Calculated properties

Crystal, Symmetry, System, Method, Remark, Result
Ru4CuAl5, P-6m2, -, HSE06 hybrid DFT, -, ΔH_f -0.54 eV/atom
tetragonal Mg2CuGaSe4, No. 121, +1.6% [110] uniaxial strain, DFT (PBEsol), doubtful, direction-averaged optical dielectric constant 7.369; mean long-wavelength refractive index 2.715
tetragonal Ti2W, No. 139, -, r2SCAN meta-GGA, -, ρ 9.323 g/cm^3; ⟨d_NN⟩ 2.711 Å; lattice parameter along the a axis 3.227 Å; unit-cell edge length c 9.565 Å; Ti-site bond length averaged over the 14 nearest neighbours 2.983 Å
tetragonal LaIrSiN, No. 129, -, HSEsol, -, D(E) averaged from about 0.2 eV below to about 0.2 eV above E_F 0.214 states/eV per atom
Ga7NAs6, R3m, -, PET-OMat-S (machine-learned potential), -, ΔH_f -0.22 eV/atom
ZnSiO3 ilmenite, -, -0.75% [1-100] uniaxial strain, rigid-ion Morse (force field), without LO-TO splitting, top zone-centre optical mode 924 cm⁻¹
HfSH2, Pmn21, -, DFT (PBEsol), -, ΔH_f -0.96 eV/atom
monoclinic Sn3O4, No. 14, +2% [001] uniaxial strain, r²SCAN+rVV10, -, atomic volume 16.2 Å3/atom